With r2SCAN, we obtain for hexagonal GdAgTl (P-6m2) a volume of 24 Å³/atom.